DFT results

[HISS] Mn2AlPt in No. 123 (remark: not the ground state): DOS within ~0.2 eV of EF = 0.392 states/eV per atom, degree of spin polarisation around EF = -21.81 %, c11 = 94.78 GPa, c12 = 98.75 GPa, c13 = 94.73 GPa, c33 = 186.4 GPa
[DFT-r2SCAN] Ca8Co in No. 225: bulk elastic modulus = 19 GPa